DFT results

KCdAs (P4/nmm); r²SCAN; net spin moment: 0.00 μB/atom
Zr2Zn3Ga (R-3m); r²SCAN; net spin moment: 0.00 μB/atom
perovskite SrOsO3 (Pnma, No. 62); r²SCAN; net spin moment: 0.40 μB/atom
Cu2HgSe3 (Cc); r2SCAN+rVV10; net spin moment: 0.00 μB/atom
Sc4Sn2N (I4/mmm); r²SCAN (remark: the magnetic order is undecided); net spin moment: 0.09 μB/atom
ScCoSi (P4/nmm, No. 129); r²SCAN (remark: the magnetic order is undecided); net spin moment: 0.00 μB/atom
Na7Al2Sb5 (P2_1/m, No. 11); r2SCAN+rVV10; net spin moment: 0.00 μB/atom
CuAuInGaSe4 (I-4, No. 82); HSE06+D3; net spin moment: 0.00 μB/atom
HfPtZn2 (Cmcm, No. 63); r²SCAN; net spin moment: 0.00 μB/atom
Ca3Ag2Cl8 (C2/m, No. 12); r²SCAN; net spin moment: 0.00 μB/atom
Mn2Ga2Se5 (P-3m1, No. 164); r2SCAN+rVV10; net spin moment: 0.00 μB/atom
BaLaCuTe3 (Pnma); r2SCAN+rVV10; net spin moment: 0.00 μB/atom
Sr23InZr4O32 (Cmmm); r2SCAN0 (remark: the magnetic order is undecided); net spin moment: 0.02 μB/atom
PuNbO4 (C2/c); HSE; net spin moment: 0.00 μB/atom
CaScBi (I4/mmm, No. 139); r2SCAN+rVV10 (remark: the magnetic order is undecided); net spin moment: 0.26 μB/atom
MgPdTe (Pnma, No. 62); r²SCAN; net spin moment: 0.00 μB/atom
Ag2HgGeTeSe3 (P1); r²SCAN; net spin moment: 0.00 μB/atom
CeSmSi (I4/mmm); r2SCAN+rVV10 (remark: 4f moments left out); net spin moment: 0.37 μB/atom
W3CoB3 (Cmcm, No. 63); r²SCAN; net spin moment: 0.00 μB/atom
CuTi16Sn3O40 (P1, No. 1); r²SCAN; net spin moment: 0.00 μB/atom
Zr2B (P-6m2, No. 187); r²SCAN; net spin moment: 0.00 μB/atom
CoB (Pnma); r²SCAN; net spin moment: 0.00 μB/atom
Ti3Zn3N (Fd-3m, No. 227); r²SCAN (remark: the magnetic order is undecided); net spin moment: 0.00 μB/atom
Rh2Pt5 (C2/m); r²SCAN; net spin moment: 0.57 μB/atom